DFT results

We ran GGA-PBEsol on ordered In0.8Al0.2P0.2As0.8 (space group R3m, no. 160) (-2% uniaxial strain parallel to [11-20]) and found that its energy relative to the unstrained cell is 2.756 meV/atom and its uniaxial stress, positive in tension is -1.674 GPa.
When TaOBr2I (space group C2/m) is calculated with r2SCAN+D3(BJ) (remark: doubtful), the mean electron mass is 3.25 m_e.